Cs2CaCdI6 (space group P-3m1), (10-10) surface, 14.3 Å film by PBEsol+D3(BJ) -> ionization potential (IP) 5.52 eV